First-principles data

At the ωB97M-V/SMD//B3LYP-D4 level, the wet-etch step in which HF in water breaks the Si-C bond of the SiC or SiCO model cluster Si(OH)3-CH2Si(OH)3 (3 added explicit waters, c(etchant) = 1 mol/L, along the associative path) (remark: this method missed its lab check; the change with temperature is unreliable) shows a free energy of activation ΔG_act (80 °C, max. rise from reactants or any prior minimum) of 159.4 kJ mol⁻¹ and a log10 of the reaction rate per bond in 1/s from the Eyring equation at 80 °C with 1 M etchant of -10.7.